Calculated properties

1. OH/NH-terminated β-Si$_3$N$_4$(0001) with 6.0 OH nm⁻² and 6.0 NH nm⁻², Ta atom (in C10H31N5Ta, which has no bond to the surface; bonded to 5 N) of reacted Ta(NMe2)5 (turned into C10H31N5Ta (with H from the slab, with no bond to the surface)), coverage = 0.67/nm2: PBEsol ΔSCF on r²SCAN+rVV10 geometries (remark: its lab check passed, but had no case like this; the surface is metastable, as it has a lower form; its calibration, in a metal, may not carry over; other products may be lower; less sure for a transition metal in a compound) Ta 4f7/2 BE (vs. E$_{vac}$ of the adsorbate-free surface, one-point calibration to experiment) 30.44 eV
2. TaN(100) (cubic, clean, distorted), surface Ta atom (bonded to 5 N, and to Cl of the adsorbate; 0.6 Å below the adsorbate-free surface's top heavy atom; one of 3 alike) beside reacted InCl3 (split into Cl2In (on Ta) and Cl (on Ta)), coverage = 0.65/nm2: RPBE ΔSCF on r²SCAN+rVV10 geometries (remark: its lab check passed, but had no case like this; the thin slab distorts; the surface is metastable, as it has a lower form; the slab is probably too thin, so it may be 0.4 eV off; its calibration, in a metal, may not carry over; other products may be lower) Ta 4f7/2 BE (vs. E$_F$, one-point calibration to experiment) 23.93 eV